First-principles data

HSEsol predicts that Ca4Bi9CdSbO30 (P3) has a magnetic moment of 0.0 μB/atom.

r2SCAN+rVV10 gives Li3YGa2O6 (lithium yttrium gallium oxide) (P-31m) a magnetic moment of 0.0 μB/atom.

r²SCAN predicts that Ti20Ga7Sn8 (Cmcm) (remark: the magnetic order is undecided) has a magnetic moment of 0.0 μB/atom.

r²SCAN predicts that ordered Sn0.5Ge1.5O3 (R3) has a magnetic moment of 0.0 μB/atom.

r2SCAN+rVV10 gives Sr2CaO3 (strontium calcium oxide) (C2/m) a magnetic moment of 0.0 μB/atom.

r²SCAN predicts that PdPtIn2 intermetallic (P-3m1) has a magnetic moment of 0.0 μB/atom.

r2SCAN+rVV10 predicts that Bi2Mg8Te5 (bismuth magnesium telluride) (I-4m2) has a magnetic moment of 0.0 μB/atom.

r2SCAN+U+rVV10 predicts that MnCrHfO7 (manganese chromium hafnium oxide) (P-3) (remark: the magnetic order is undecided) has a magnetic moment of 0.3 μB/atom.